Relaxed structures from a DFT study of S on P's site at the P core of the 30° Shockley partial in InP (F-43m)

They can include metastable forms and reference structures, such as a clean host or a free molecule. Learned potentials proposed many of the starting structures, and made any amorphous part.

The defect in the dipole's cell (In288P287S, charge +1), relaxed in r2SCAN:
576
Lattice="22.3452 -20.4671 0.9988 21.172 20.4671 -0.9253 0 0 16.707" pbc="T T T"
P 13.006 9.794 -0.405
In 27.549 7.216 -0.256
P 27.512 9.775 -0.257
In 15.438 10.635 -0.274
In 29.907 10.64 -0.341
P 17.893 6.388 -0.226
P 25.142 6.373 -0.196
In 20.315 7.226 -0.191
P 20.283 9.781 -0.206
In 22.697 10.626 -0.203
P 15.466 13.194 -0.248
P 22.696 13.183 -0.163
In 17.89 14.043 -0.171
In 25.102 14.029 -0.201
In 25.219 3.817 -0.135
P 17.963 16.6 -0.077
P 25.123 16.589 -0.117
In 20.384 17.467 -0.057
In 15.862 0.441 0.037
In 22.941 0.413 0.023
P 13.52 -0.479 0.142
In 27.998 -2.978 0.235
In 13.553 -3.038 0.296
P 30.529 -7.228 0.393
P 32.976 -3.741 0.369
In 11.176 -6.57 0.487
In 32.949 -6.318 0.484
P 11.228 -4.049 0.496
P 8.736 -7.282 0.619
In 6.339 -3.02 0.727
In 35.416 -2.926 0.85
P 6.371 -0.442 0.839
In 4.031 0.453 0.986
P 42.963 -0.441 1.099
In 40.566 0.424 1.167
In 6.788 3.844 1.222
P 35.62 -0.395 1.281
P 4.378 2.988 1.253
P 6.926 6.375 1.437
In 35.926 3.886 1.519
P 9.986 -0.634 1.632
P 35.968 6.437 1.559
In 9.363 7.212 1.607
P 11.875 2.914 1.722
P 33.521 3.127 1.69
In 31.145 7.285 1.702
P 31.129 9.833 1.73
In 11.796 10.676 1.664
In 14.306 3.829 1.85
P 14.242 6.383 1.766
P 28.761 6.386 1.827
P 16.652 9.786 1.825
In 26.311 10.624 1.838
In 28.826 3.824 1.888
P 21.524 6.376 1.904
In 16.673 7.23 1.853
In 23.937 7.222 1.893
P 23.903 9.779 1.883
In 19.075 10.632 1.881
P 19.09 13.19 1.92
P 26.303 13.183 1.874
In 21.504 14.041 1.935
P 31.263 -0.453 1.979
P 19.182 2.975 1.954
P 26.427 2.969 1.957
In 21.598 3.821 1.969
P 21.562 16.6 2.029
In 23.971 17.459 2
P 24.175 -0.443 2.109
In 19.35 0.425 2.134
In 26.576 0.415 2.071
P 16.947 -0.429 2.186
In 12.262 0.405 2.154
P 19.529 -17.484 2.299
In 21.931 -16.617 2.25
P 22.002 -14.061 2.336
In 24.411 -13.204 2.337
In 21.995 -6.392 2.339
P 21.929 -3.837 2.263
In 17.106 -2.983 2.3
In 24.343 -2.993 2.27
In 33.508 0.661 2.333
In 17.198 -13.193 2.398
P 17.201 -10.639 2.427
P 24.443 -10.649 2.372
In 19.608 -9.793 2.376
In 26.862 -9.803 2.416
P 19.584 -7.238 2.359
P 26.857 -7.247 2.385
In 14.754 -6.409 2.449
P 14.711 -3.849 2.41
P 29.233 -3.838 2.357
In 31.653 -2.949 2.393
In 29.278 -6.393 2.46
In 9.964 -3.116 2.482
P 31.726 -10.686 2.564
In 12.374 -9.823 2.567
P 12.357 -7.27 2.61
P 34.162 -7.219 2.601
In 7.531 -6.442 2.715
In 36.598 -6.397 2.828
P 7.558 -3.881 2.767
In 7.815 0.335 2.777
P 36.658 -3.84 2.92
In 39.104 -3.008 3.018
P 2.969 -0.444 3.101
P 39.372 -0.46 3.237
In 0.577 0.433 3.161
In 36.98 0.374 3.35
S 8.128 2.926 3.369
P 37.099 2.959 3.572
P 10.573 6.324 3.735
In 34.773 7.267 3.665
In 10.703 3.77 3.784
In 32.379 3.986 3.806
P 32.343 6.516 3.795
In 13.014 7.22 3.839
P 13.003 9.788 3.775
In 29.924 10.656 3.831
In 27.556 7.235 3.916
P 27.523 9.793 3.918
In 15.434 10.639 3.903
P 15.454 13.2 3.93
P 15.527 2.968 3.971
P 30.035 2.967 3.963
In 17.959 3.819 4.027
In 25.218 3.822 4.037
P 17.889 6.375 3.953
P 25.151 6.379 3.978
In 20.311 7.223 3.987
P 20.287 9.781 3.97
In 22.702 10.633 3.974
P 22.716 13.195 4.012
In 17.88 14.041 4.01
In 25.126 14.051 3.977
In 30.122 0.388 4.106
P 22.814 2.969 4.064
P 17.942 16.599 4.113
P 25.195 16.62 4.058
In 20.361 17.462 4.126
P 27.731 -0.452 4.197
P 20.582 -0.438 4.208
In 15.671 0.423 4.24
In 22.978 0.418 4.189
P 23.126 -17.475 4.339
In 25.531 -16.595 4.344
In 20.722 -2.99 4.347
In 18.315 -16.628 4.397
P 25.619 -14.046 4.435
In 20.792 -13.207 4.431
P 23.207 -7.242 4.436
P 18.319 -3.841 4.382
P 25.564 -3.847 4.378
In 27.984 -2.993 4.419
P 13.228 -0.44 4.375
P 18.387 -14.065 4.474
In 28.035 -13.197 4.498
P 20.811 -10.648 4.463
P 28.091 -10.643 4.516
In 16.001 -9.801 4.527
In 23.223 -9.798 4.457
P 15.976 -7.248 4.52
In 18.379 -6.396 4.45
In 25.627 -6.401 4.462
P 32.99 -3.728 4.542
In 13.481 -2.996 4.477
P 13.601 -10.656 4.623
In 30.519 -9.79 4.631
P 30.533 -7.221 4.568
In 11.116 -6.366 4.672
In 32.954 -6.309 4.659
P 11.06 -3.77 4.691
P 8.732 -7.254 4.795
In 6.439 -3 4.895
In 35.457 -2.968 5.02
P 6.75 -0.415 4.993
In 4.286 0.425 5.128
In 33.594 0.654 5.131
P 42.881 -0.444 5.291
In 40.49 0.428 5.372
P 4.453 2.982 5.396
P 35.841 -0.471 5.483
In 6.849 3.868 5.538
P 6.942 6.406 5.576
In 35.952 3.895 5.678
P 35.977 6.444 5.741
In 9.376 7.227 5.807
In 11.8 10.683 5.843
P 33.565 3.105 5.863
P 14.232 6.362 5.95
In 31.138 7.296 5.901
P 31.126 9.842 5.912
P 11.851 2.879 5.954
In 14.296 3.801 6.039
In 28.814 3.83 6.03
P 28.756 6.391 5.999
In 16.665 7.221 6.028
P 16.65 9.779 5.998
In 26.31 10.619 6.015
P 19.19 2.975 6.128
P 26.417 2.969 6.13
In 21.605 3.821 6.144
P 21.527 6.375 6.079
In 23.94 7.22 6.066
P 23.902 9.776 6.059
In 19.074 10.628 6.056
P 19.095 13.186 6.091
P 26.298 13.176 6.057
In 21.509 14.043 6.106
P 31.47 -0.381 6.18
P 21.575 16.603 6.191
In 23.982 17.475 6.156
P 16.971 -0.438 6.285
P 24.148 -0.446 6.302
In 19.368 0.425 6.27
In 26.539 0.415 6.272
In 21.917 -16.613 6.432
P 19.512 -17.48 6.477
P 21.997 -14.056 6.514
In 24.405 -13.191 6.524
P 24.444 -10.638 6.549
P 19.581 -7.237 6.544
In 21.993 -6.394 6.522
P 14.712 -3.859 6.538
P 21.925 -3.839 6.45
P 29.26 -3.814 6.53
In 17.105 -2.992 6.457
In 24.339 -2.996 6.453
In 17.205 -13.189 6.576
P 17.203 -10.635 6.613
In 19.609 -9.792 6.558
In 26.865 -9.793 6.597
P 26.867 -7.235 6.562
In 14.759 -6.416 6.607
In 29.29 -6.375 6.637
In 31.682 -2.904 6.569
In 12.111 0.381 6.57
P 31.731 -10.676 6.738
In 12.374 -9.828 6.703
P 12.36 -7.277 6.7
P 34.162 -7.214 6.777
In 7.524 -6.451 6.902
In 9.93 -3.111 6.919
In 36.597 -6.398 7.019
P 7.527 -3.897 6.991
P 36.646 -3.843 7.127
In 39.084 -2.993 7.207
P 3.011 -0.426 7.185
In 7.697 0.445 7.237
In 0.61 0.436 7.274
P 39.311 -0.441 7.461
In 36.918 0.454 7.605
P 8.11 2.964 7.574
P 9.939 -0.635 7.745
P 37.1 3.009 7.762
In 34.76 7.28 7.841
P 10.583 6.334 7.917
In 10.578 3.764 7.963
In 32.365 3.903 7.953
P 32.352 6.458 7.961
In 13.008 7.229 8.017
P 13.009 9.796 7.95
In 29.906 10.642 8.011
P 15.558 2.975 8.149
P 29.998 3.001 8.129
P 17.896 6.389 8.128
In 27.549 7.216 8.097
P 20.285 9.783 8.147
P 27.512 9.775 8.096
In 15.44 10.637 8.081
P 15.468 13.196 8.105
In 30.178 0.454 8.21
P 22.811 2.966 8.245
In 17.975 3.838 8.2
In 25.219 3.817 8.218
P 25.142 6.373 8.158
In 20.317 7.228 8.162
In 22.699 10.627 8.151
P 22.698 13.185 8.191
In 17.892 14.044 8.182
In 25.103 14.033 8.155
P 25.13 16.591 8.237
P 27.784 -0.435 8.343
P 17.965 16.601 8.276
In 20.387 17.469 8.296
P 20.535 -0.433 8.395
In 15.867 0.44 8.391
In 22.942 0.413 8.378
P 23.146 -17.475 8.498
In 25.562 -16.608 8.502
In 20.703 -2.985 8.525
P 13.529 -0.483 8.501
In 18.328 -16.618 8.584
P 25.634 -14.054 8.598
In 20.796 -13.203 8.612
P 20.818 -10.646 8.642
In 23.229 -9.795 8.638
P 23.216 -7.239 8.613
In 18.363 -6.391 8.63
In 25.634 -6.393 8.639
P 18.295 -3.833 8.562
P 25.578 -3.838 8.553
In 27.998 -2.978 8.588
P 18.392 -14.058 8.655
In 28.055 -13.211 8.677
P 28.094 -10.652 8.69
In 15.984 -9.796 8.706
P 15.955 -7.238 8.702
P 30.53 -7.224 8.746
P 32.976 -3.739 8.722
In 13.552 -3.041 8.651
P 13.574 -10.629 8.801
In 30.519 -9.792 8.809
In 11.177 -6.573 8.839
In 32.95 -6.316 8.838
P 11.228 -4.055 8.851
P 8.735 -7.281 8.97
In 6.345 -3.009 9.089
In 35.416 -2.925 9.203
P 6.395 -0.441 9.22
In 4.06 0.471 9.345
P 42.966 -0.439 9.451
In 40.569 0.425 9.519
P 35.62 -0.394 9.633
P 4.413 3.005 9.597
In 6.859 3.839 9.663
P 6.926 6.392 9.775
In 35.925 3.886 9.873
P 35.968 6.438 9.913
P 9.981 -0.641 9.987
P 33.521 3.128 10.043
In 9.362 7.218 9.979
In 11.798 10.681 10.02
P 11.897 2.922 10.08
P 14.248 6.386 10.121
In 31.145 7.285 10.056
P 31.128 9.833 10.083
In 14.309 3.832 10.203
In 28.826 3.824 10.242
P 28.761 6.386 10.18
In 16.675 7.233 10.207
In 23.937 7.221 10.246
P 16.655 9.788 10.179
P 23.903 9.778 10.236
In 19.077 10.634 10.235
In 26.311 10.623 10.191
P 26.304 13.181 10.227
P 31.263 -0.453 10.331
P 19.183 2.975 10.309
P 26.426 2.969 10.311
In 21.599 3.821 10.323
P 21.524 6.376 10.258
P 19.092 13.192 10.274
In 21.506 14.043 10.289
In 26.576 0.415 10.425
P 21.565 16.602 10.381
In 23.974 17.465 10.351
P 16.948 -0.428 10.542
P 24.175 -0.443 10.464
In 12.248 0.408 10.5
In 19.35 0.426 10.489
In 21.939 -16.618 10.603
P 21.929 -3.837 10.618
In 24.343 -2.993 10.625
P 19.535 -17.483 10.651
P 22.007 -14.061 10.689
In 24.419 -13.208 10.697
P 24.446 -10.651 10.726
In 19.608 -9.793 10.731
P 19.584 -7.238 10.713
P 26.858 -7.248 10.739
In 21.995 -6.392 10.694
P 29.233 -3.837 10.71
In 17.104 -2.982 10.655
In 31.653 -2.948 10.747
In 33.508 0.661 10.686
In 17.198 -13.193 10.753
P 17.201 -10.638 10.782
In 26.865 -9.804 10.773
In 14.752 -6.408 10.803
In 29.278 -6.392 10.815
P 14.71 -3.849 10.766
In 9.964 -3.108 10.833
P 31.73 -10.679 10.917
In 12.374 -9.822 10.921
P 12.356 -7.27 10.964
P 34.164 -7.214 10.954
In 7.531 -6.44 11.068
P 7.56 -3.886 11.125
In 7.831 0.426 11.15
In 36.6 -6.395 11.182
P 36.659 -3.837 11.273
In 39.105 -3.007 11.37
P 2.976 -0.44 11.449
In 0.585 0.435 11.512
P 39.372 -0.458 11.588
In 36.979 0.375 11.702
P 8.14 2.927 11.73
P 37.1 2.959 11.925
In 34.772 7.268 12.019
In 10.595 3.734 12.103
P 10.588 6.314 12.084
P 32.343 6.515 12.148
P 13.007 9.791 12.127
In 32.379 3.986 12.16
In 13.006 7.221 12.19
In 29.924 10.654 12.184
P 15.527 2.971 12.327
P 30.035 2.967 12.317
P 17.889 6.375 12.307
P 25.15 6.378 12.332
In 20.31 7.223 12.341
In 27.556 7.234 12.27
P 20.286 9.78 12.324
P 27.523 9.792 12.271
In 15.434 10.641 12.257
In 22.701 10.631 12.328
P 15.455 13.202 12.283
In 25.122 14.046 12.33
P 22.813 2.97 12.419
In 17.957 3.819 12.382
In 25.217 3.821 12.391
P 22.713 13.191 12.366
In 17.88 14.043 12.364
P 25.189 16.611 12.411
In 22.977 0.418 12.543
In 30.123 0.388 12.46
P 17.942 16.6 12.466
In 20.361 17.463 12.477
P 27.732 -0.452 12.551
P 20.582 -0.438 12.563
In 15.664 0.426 12.592
P 23.134 -17.475 12.69
In 18.318 -16.628 12.748
In 25.55 -16.609 12.693
P 18.319 -3.84 12.736
P 25.565 -3.849 12.732
In 20.721 -2.989 12.701
P 13.223 -0.436 12.725
P 18.389 -14.065 12.827
P 25.63 -14.055 12.788
In 20.795 -13.209 12.783
P 20.813 -10.649 12.817
In 23.226 -9.8 12.811
P 23.209 -7.244 12.79
In 18.378 -6.395 12.804
In 25.628 -6.403 12.817
In 13.477 -2.989 12.831
In 27.984 -2.993 12.773
In 28.052 -13.206 12.856
P 28.094 -10.647 12.872
In 16 -9.8 12.881
P 15.975 -7.248 12.875
P 30.534 -7.219 12.922
P 32.991 -3.727 12.896
P 13.601 -10.655 12.977
In 30.519 -9.789 12.984
In 11.114 -6.363 13.026
In 32.954 -6.308 13.013
P 11.058 -3.767 13.044
P 8.732 -7.257 13.148
In 6.43 -3.007 13.253
P 6.736 -0.443 13.337
In 35.457 -2.967 13.374
In 4.29 0.425 13.482
In 33.595 0.653 13.484
P 42.88 -0.444 13.639
In 40.489 0.428 13.723
P 35.843 -0.47 13.836
P 4.446 2.979 13.765
In 6.879 3.818 13.81
P 6.936 6.377 13.94
In 35.953 3.894 14.031
P 35.977 6.444 14.094
In 9.365 7.216 14.136
P 33.566 3.105 14.216
In 11.797 10.681 14.193
P 11.84 2.889 14.283
P 14.232 6.363 14.3
In 31.138 7.296 14.255
P 31.126 9.841 14.266
In 14.277 3.801 14.388
In 28.814 3.83 14.384
P 21.526 6.375 14.433
P 28.756 6.391 14.353
In 16.662 7.22 14.381
In 23.939 7.219 14.42
P 16.649 9.779 14.351
P 23.901 9.775 14.412
In 19.072 10.626 14.409
In 26.309 10.617 14.368
P 19.093 13.185 14.445
P 26.297 13.174 14.41
P 31.471 -0.381 14.535
P 19.187 2.975 14.484
P 26.417 2.969 14.484
In 21.602 3.82 14.499
In 21.506 14.041 14.459
P 21.569 16.6 14.545
In 23.976 17.47 14.505
P 16.967 -0.437 14.638
In 19.364 0.425 14.624
In 26.539 0.415 14.625
P 24.148 -0.447 14.656
P 19.513 -17.481 14.829
In 21.919 -16.615 14.781
P 21.926 -3.84 14.803
In 17.104 -2.99 14.81
In 24.339 -2.996 14.806
P 22.001 -14.058 14.867
In 17.205 -13.19 14.928
In 24.411 -13.198 14.872
P 24.447 -10.643 14.903
In 19.61 -9.793 14.911
P 19.582 -7.237 14.897
P 26.868 -7.241 14.917
In 21.993 -6.394 14.875
P 14.71 -3.857 14.89
P 29.26 -3.815 14.884
In 31.682 -2.905 14.923
In 12.108 0.405 14.916
P 17.203 -10.636 14.966
In 26.869 -9.8 14.952
In 14.758 -6.414 14.961
In 29.291 -6.376 14.991
P 31.73 -10.682 15.09
In 12.374 -9.826 15.057
P 12.359 -7.275 15.054
P 34.161 -7.215 15.13
In 7.525 -6.457 15.256
P 7.528 -3.905 15.344
In 9.927 -3.106 15.271
In 36.596 -6.399 15.371
P 36.646 -3.843 15.481
P 2.997 -0.432 15.53
In 39.084 -2.993 15.56
In 0.6 0.433 15.626
In 7.683 0.433 15.561
P 39.312 -0.441 15.814
P 8.101 2.952 15.937
In 36.918 0.453 15.959
P 9.933 -0.625 16.097
P 37.1 3.008 16.115
In 34.76 7.28 16.194
In 10.565 3.762 16.292
In 32.365 3.902 16.307
P 10.579 6.331 16.258
P 32.352 6.457 16.315
In 13.005 7.226 16.364
P 15.547 2.974 16.5
P 29.999 3.001 16.482
In 30.178 0.453 16.564
P 22.811 2.966 16.598
In 17.967 3.837 16.555
P 20.535 -0.434 16.747
P 27.785 -0.435 16.697
In 25.547 -16.613 16.84
P 23.134 -17.478 16.856
In 18.328 -16.619 16.936
P 18.296 -3.834 16.914
P 25.578 -3.839 16.906
In 20.704 -2.986 16.878
P 18.392 -14.059 17.007
P 25.631 -14.06 16.955
In 20.796 -13.204 16.963
In 28.057 -13.226 17.02
P 28.095 -10.664 17.05
P 20.818 -10.647 16.994
In 23.229 -9.795 16.988
P 23.216 -7.24 16.966
In 18.364 -6.391 16.983
In 25.634 -6.394 16.991
In 15.984 -9.797 17.059
P 15.956 -7.238 17.055
P 13.574 -10.629 17.154
In 30.518 -9.798 17.158
